Simulation summary

We ran SevenNet-0+D3(BJ) (machine-learned potential) on LiAg4F5 (I4/m) (remark: doubtful: the cell is unstable against strain in DFT) and found that its elastic constant C44 is 15.00 GPa, its Poisson's ratio (Hill average) is 0.382, its longitudinal speed of sound in a polycrystal is 2.998 km/s, its transverse speed of sound in a polycrystal is 1.311 km/s and its elastic Debye temperature is 187.2 K.
When Cd3Mg2SeTe4 (I-4m2) is calculated with PET-OMat-S+D3(BJ) (machine-learned potential), the elastic constant C44 is 18.37 GPa, the Poisson's ratio (Hill average) is 0.358, the longitudinal speed of sound in a polycrystal is 3.396 km/s, the transverse speed of sound in a polycrystal is 1.597 km/s and the elastic Debye temperature is 167.8 K.
We ran MACE-MPA-0 (machine-learned potential) on SrNiAuAg (R3m) and found that its elastic constant C44 is 12.96 GPa, its Poisson's ratio (Hill average) is 0.311, its longitudinal speed of sound in a polycrystal is 3.062 km/s, its transverse speed of sound in a polycrystal is 1.602 km/s and its elastic Debye temperature is 186.7 K.
When Nb2Ti3Mn (R-3m) is calculated with HSE06, the elastic constant C44 is 73.20 GPa, the Poisson's ratio (Hill average) is 0.290, the longitudinal speed of sound in a polycrystal is 6.402 km/s, the transverse speed of sound in a polycrystal is 3.482 km/s and the elastic Debye temperature is 458.5 K.
When Ru3PtGeSi3 (P4mm) is calculated with PET-MAD-S 1.6 (machine-learned potential), the elastic constant C44 is 59.97 GPa, the Poisson's ratio (Hill average) is 0.338, the longitudinal speed of sound in a polycrystal is 5.391 km/s, the transverse speed of sound in a polycrystal is 2.669 km/s and the elastic Debye temperature is 377.5 K.
When ScTi5 (P-62m) is calculated with PET-MAD-S 1.6 (machine-learned potential), the elastic constant C44 is 25.84 GPa, the Poisson's ratio (Hill average) is 0.379, the longitudinal speed of sound in a polycrystal is 5.396 km/s, the transverse speed of sound in a polycrystal is 2.380 km/s and the elastic Debye temperature is 302.1 K.
When Cu6AuAl (P-6m2) is calculated with PET-OMAD-S (machine-learned potential), the elastic constant C44 is 39.16 GPa, the Poisson's ratio (Hill average) is 0.359, the longitudinal speed of sound in a polycrystal is 4.539 km/s, the transverse speed of sound in a polycrystal is 2.131 km/s and the elastic Debye temperature is 308.0 K.
When SrYAu2Ga2 (P-3m1) is calculated with PET-OMat-S (machine-learned potential), the elastic constant C44 is 20.25 GPa, the Poisson's ratio (Hill average) is 0.294, the longitudinal speed of sound in a polycrystal is 3.438 km/s, the transverse speed of sound in a polycrystal is 1.856 km/s and the elastic Debye temperature is 215.7 K.